Task: estimate the r²SCAN result for Sr11GdBi11Cu12MgS36 (space group Pm).
Answer: calculated density 5.51 g/cm^3 and cohesive energy Ec 3.92 eV per atom

Q: What does r²SCAN give for AlMgLiP2 (space group P-4m2)?
A: The calculated density is 2.12 g/cm^3 and the cohesive energy Ec is 3.43 eV per atom.

Q: What does r2SCAN+U with independent particles and HSE06's gap, where absorption reaches 1 per μm give for Li15CuNi4P8O32 (space group P1) (gap: HSE06, wavelength: 589, thickness: 500)?
A: The absorption onset (α = 1 μm⁻¹) is 2.95 eV.

Task: estimate the HSE result for hexagonal yttrium orthoaluminate.
Answer: calculated smallest valence-to-conduction band separation at the same k-point 5.70 eV

Q: What does the study of adsorption in HSE06 (starting from r2SCAN's structures) give for the (101) surface of CuZn2AlS4 (space group I-42m) (slab: large)?
A: The adsorption energy E_ads of CO calculated with the HSE06 hybrid functional is -0.64 eV.

Q: What does r2SCAN+rVV10 give for CsRbSn2I6 (space group Pmc21)?
A: The calculated density is 4.56 g/cm^3, the decomposition energy ΔEd (compound minus competing phases) is 17 meV per atom and the cohesive energy Ec is 2.76 eV per atom.

Task: estimate the HSE result for La2CdPdO6 (space group P21/c).
Answer: calculated band gap 3.0 eV

Task: estimate the r²SCAN result for Ti3La4O12 (10-17) (space group R-3).
Answer: γ_surf 1.1 J/m^2